Relaxed structures from a DFT study of the aqueous equilibrium [Sn(C2H9N2)(OH)(H2O)2]²⁺ ⇌ [Sn(C2H8N2)(OH)]⁺ + 2 H2O + H⁺; ligand, in any protonation state: ethylenediamine

They can include metastable forms and fragments. Learned potentials proposed many of the starting structures.

A dissolved species (2 C, 9 H, 2 N, 1 O and 1 Sn atoms, charge +1, singlet), relaxed in B3LYP-D4 in a continuum of water:
15
pbc="F F F"
Sn -0.678 1.966 0.229
N 0.044 0.436 -1.395
C -0.236 -0.962 -0.987
C 0.069 -1.126 0.492
N -0.72 -0.139 1.265
H 1.053 0.583 -1.5
H -0.376 0.639 -2.307
H 0.359 -1.672 -1.58
H -1.301 -1.162 -1.18
H 1.135 -0.933 0.685
H -0.158 -2.153 0.815
H -1.696 -0.444 1.344
H -0.365 -0.054 2.222
O 1.323 2.066 0.788
H 1.547 2.954 1.108

A dissolved species (2 C, 11 H, 2 N, 2 O and 1 Sn atoms, charge +1, singlet), relaxed in B3LYP-D4 in a continuum of water:
18
pbc="F F F"
Sn -0.336 -1.636 0.017
N 1.546 -0.549 1.032
C 1.967 0.634 0.25
C 0.735 1.385 -0.231
N -0.123 0.471 -1.016
H 2.327 -1.2 1.156
H 1.245 -0.271 1.971
H 2.608 1.302 0.845
H 2.553 0.28 -0.612
H 1.034 2.26 -0.829
H 0.15 1.744 0.629
H 0.266 0.333 -1.954
H -1.059 0.866 -1.147
O -2.762 -1.148 -1.263
O -1.351 -0.701 1.586
H -3.191 -1.99 -1.487
H -2.255 -1.041 1.663
H -3.355 -0.741 -0.611

A dissolved species (2 C, 9 H, 2 N, 1 O and 1 Sn atoms, charge +1, singlet), relaxed in B3LYP-D4 in a continuum of water:
15
pbc="F F F"
Sn -1.041 1.306 1.421
N 1 0.186 1.077
C 0.947 -0.627 -0.16
C 0.32 0.198 -1.272
N -1.024 0.659 -0.849
H 1.215 -0.398 1.892
H 1.749 0.883 1.015
H 0.334 -1.518 0.047
H 1.952 -0.963 -0.457
H 0.934 1.089 -1.474
H 0.26 -0.394 -2.197
H -1.349 1.425 -1.446
H -1.71 -0.097 -0.948
O -1.942 -0.491 1.932
H -1.645 -1.259 1.417

A dissolved species (2 C, 11 H, 2 N, 2 O and 1 Sn atoms, charge +1, singlet), relaxed in B3LYP-D4 in a continuum of water:
18
pbc="F F F"
Sn -1.449 0.81 -0.051
N -0.801 -0.869 1.537
C 0.652 -0.812 1.805
C 1.397 -0.585 0.499
N 0.898 0.651 -0.144
H -1.335 -0.785 2.405
H -1.055 -1.77 1.121
H 1.009 -1.736 2.287
H 0.838 0.024 2.496
H 2.48 -0.525 0.685
H 1.215 -1.422 -0.192
H 1.188 0.7 -1.124
H 1.294 1.477 0.316
O -0.666 2.066 -2.422
O -1.549 -0.845 -1.324
H -2.04 -0.632 -2.132
H -1.257 2.812 -2.612
H -0.822 1.442 -3.149

A dissolved species with 12 outer waters (2 C, 35 H, 2 N, 14 O and 1 Sn atoms, charge +1, singlet), relaxed in B3LYP-D4 in a continuum of water:
54
pbc="F F F"
Sn 1.48 -1.074 0.672
N 3.35 -0.218 1.936
C 3.81 1.062 1.359
C 2.602 1.903 0.976
N 1.734 1.145 0.049
H 4.112 -0.9 1.969
H 3.023 -0.083 2.902
H 4.446 1.617 2.067
H 4.413 0.839 0.465
H 2.932 2.848 0.517
H 2.013 2.149 1.871
H 2.147 1.119 -0.897
H 0.835 1.636 -0.052
O -0.949 -0.669 -0.658
O 0.332 -0.456 2.329
H -1.243 -1.609 -0.606
H -0.465 -1.022 2.406
H -1.604 -0.18 -0.113
O -0.972 1.923 2.299
H -0.401 1.11 2.295
H -0.746 2.409 1.476
O 0.61 -4.807 -0.167
H 0.774 -5.321 -0.974
H 1.331 -4.156 -0.141
O -0.258 0.466 -3.02
H -0.583 -0.081 -3.772
H -0.521 -0.018 -2.197
O -1.953 2.549 -2.313
H -1.369 1.84 -2.673
H -2.736 2.065 -1.956
O 2.449 0.833 -2.851
H 2.875 -0.029 -2.965
H 1.482 0.656 -2.971
O -1.133 -1.011 -5.199
H -0.866 -1.944 -5.156
H -2.1 -1.041 -5.272
O -2.08 -2.026 2.229
H -2.495 -2.58 2.906
H -1.979 -2.597 1.43
O -0.476 3.16 -0.126
H -1.039 2.993 -0.93
H -0.063 4.024 -0.262
O -2.921 0.382 1.145
H -2.785 -0.482 1.595
H -2.309 1.007 1.61
O 1.695 0.114 4.55
H 1.114 -0.097 3.767
H 1.53 1.05 4.737
O -4.096 1.184 -1.192
H -3.712 0.832 -0.353
H -4.322 0.4 -1.715
O -1.661 -3.286 -0.174
H -0.874 -3.886 -0.215
H -2.377 -3.745 -0.637

A dissolved species with 12 outer waters (2 C, 33 H, 2 N, 13 O and 1 Sn atoms, charge +1, singlet), relaxed in B3LYP-D4 in a continuum of water:
51
pbc="F F F"
Sn -2.492 -0.112 -1.367
N -1.348 -0.053 -3.429
C -0.742 -1.363 -3.75
C -0.154 -1.981 -2.491
N -1.208 -2.077 -1.457
H -0.618 0.664 -3.346
H -1.986 0.244 -4.182
H 0.039 -1.261 -4.519
H -1.532 -2.015 -4.155
H 0.652 -1.347 -2.094
H 0.269 -2.972 -2.715
H -1.849 -2.847 -1.676
H -0.811 -2.288 -0.536
O -0.812 0.948 -0.665
H -1.022 1.401 0.176
O 1.092 0.667 2.867
H 0.844 -0.111 3.418
H 1.248 0.296 1.959
O 0.942 1.929 -2.411
H 0.839 2.884 -2.533
H 0.276 1.675 -1.712
O 1.341 -0.32 0.346
H 2.111 0.023 -0.17
H 0.545 0.103 -0.078
O 3.473 1.945 3.226
H 2.594 1.491 3.179
H 3.34 2.698 3.822
O -2.541 -1.394 4.292
H -3.014 -2.219 4.477
H -2.614 -1.265 3.315
O 0.018 -2.411 1.493
H 0.163 -2.293 2.457
H 0.638 -1.771 1.076
O 3.244 0.935 -1.191
H 2.509 1.387 -1.666
H 3.592 1.599 -0.549
O -1.303 1.67 2.034
H -0.441 1.419 2.453
H -1.703 2.341 2.606
O 0.186 -1.614 4.182
H 0.584 -2.035 4.958
H -0.789 -1.57 4.358
O 4.252 2.702 0.7
H 3.95 2.465 1.613
H 3.941 3.609 0.561
O -2.343 -0.878 1.573
H -1.517 -1.409 1.494
H -2.031 0.037 1.757
O -3.328 0.642 -5.552
H -3.118 0.239 -6.408
H -3.367 1.593 -5.74

A dissolved species with 12 outer waters (2 C, 37 H, 2 N, 15 O and 1 Sn atoms, charge +1, singlet), relaxed in B3LYP-D4 in a continuum of water:
57
pbc="F F F"
Sn 0.684 0.837 -0.685
N 2.388 1.573 0.751
C 2.639 3.024 0.632
C 1.314 3.767 0.536
N 0.532 3.23 -0.593
H 3.237 1.027 0.564
H 2.079 1.332 1.703
H 3.221 3.396 1.489
H 3.232 3.194 -0.28
H 1.498 4.847 0.423
H 0.733 3.619 1.459
H 0.877 3.591 -1.494
H -0.45 3.508 -0.52
O -2.706 1.83 -2.066
O -0.635 0.918 0.969
H -2.83 0.873 -1.869
H -1.223 0.131 1.001
H -2.603 2.256 -1.183
O 1.808 -1.436 0.51
H 1.394 -2.18 0.012
H 1.597 -1.615 1.455
O 0.743 0.72 3.28
H 0.855 -0.25 3.334
H 0.179 0.835 2.469
O -0.803 -2.025 -2.796
H -0.221 -1.277 -3.003
H -1.597 -1.613 -2.373
O -0.717 1.943 -3.919
H -0.237 1.108 -3.813
H -1.411 1.922 -3.208
O -0.9 -3.426 1.578
H -1.349 -4.275 1.801
H -0.455 -3.553 0.707
O -2.957 -0.897 -1.542
H -3.814 -1.284 -1.775
H -2.835 -1.068 -0.572
O 0.955 -2.115 3.075
H 1.522 -2.723 3.573
H 0.256 -2.677 2.654
O -2.411 -1.257 1.078
H -1.921 -2.091 1.307
H -3.12 -1.17 1.733
O 0.433 -3.413 -0.828
H -0.023 -2.948 -1.581
H 0.871 -4.187 -1.211
O 1.114 3.957 -3.464
H 0.474 3.229 -3.661
H 1.964 3.638 -3.802
O -2.34 2.899 0.483
H -3.119 2.861 1.057
H -1.744 2.15 0.775
O -2.213 -5.736 2.302
H -1.622 -6.484 2.484
H -2.816 -6.065 1.616
O 4.405 -0.686 0.093
H 4.571 -0.702 -0.861
H 3.497 -1.06 0.198
